Calculated properties

## Sr2GeSe2S2 (P21/m)
DFT-HSE06 results
electronic contribution to the dielectric constant: 5.01
refractive index n: 2.24
optical anisotropy Δn: 0.048
reflectance in the transparent region below the gap: 0.146
electronic polarizability α$_{e}$: 25.0 Å³ per formula unit

## SrZr(PO$_{4}$)$_{2}$ (#2)
DFT-HSE06 results
electronic contribution to the dielectric constant: 2.91
refractive index n: 1.71
optical anisotropy Δn: 0.042
reflectance in the transparent region below the gap: 0.068
electronic polarizability α$_{e}$: 14.5 Å³ per formula unit